DFT-r2SCAN run on Pt₂AgAuGa₄ intermetallic (space group Pm), (010) biaxial strain, ε = +2% finished: first-shell Pt bond distance (max.) = 2.619 Å, (010) out-of-plane strain = -3.093 %
AM05 run on Ti₂TaAl₃ intermetallic (space group Cmmm), -2.4% axial strain in the [100] direction finished: N(E) within ~0.2 eV of E_F = 0.693 states/eV per atom
DFT-PBEsol run on orthorhombic Ba₂In₂O₅, (001) biaxial strain, ε = +0.5% finished: E(ε) − E(0) = 0.419 meV per atom, average in-plane stress (tensile positive) = 0.903 GPa
PBEsol+SOC run on Heusler FeCo₂Ge finished: N(E) within ~0.2 eV of E_F = 1.140 states/eV per atom, highest spin moment of any atom = 2.762 μB, highest atom-resolved orbital moment m_L in absolute value = 0.071 μB
DFT-r2SCAN run on TiRu2Al5 (space group Cm) finished: heat of formation = -0.36 eV per atom
vdW-DF3-opt1 run on Ca₂Mo₂NO₅ (space group P4/mmm) finished: cell volume per atom = 12.0 Å³ per atom
DFT-r2SCAN run on Cd₇Cu intermetallic (space group Fmmm) (remark: doubtful: it relaxed to a cell whose proportions differ from the given one's by over 8%) finished: lowest q = 0 optical phonon frequency ν_opt (minus sign if imaginary) = 33.81 cm⁻¹
AM05 run on iron gallium carbide (Fe₃GaC₂) (space group P6₃/mmc) finished: N(E) within ~0.4 eV of E_F = 0.834 states/eV per atom, spin polarisation near the Fermi level = -36.06 %, highest spin moment of any atom = 1.635 μB
BEEF-vdW run on Sc₄P₂Se₃ (space group C2/m) finished: electron effective mass = 0.48 m_0
DD-r²SCANH run on C8H12N4 (space group P-1), at 1 GPa finished: computed minimum direct band gap = 7.255 eV
HISS run on W₃Co₂Al₃ intermetallic (space group P6̄2m) finished: N(E) within ~0.2 eV of E_F = 0.327 states/eV per atom
r²SCAN+rVV10 run on CrTlOCl₄ (space group C2), using the MoTlOCl₄ cell parameters finished: mean NN distance = 2.202 Å, avg. 1NN shell distance (Cr site) = 1.581 Å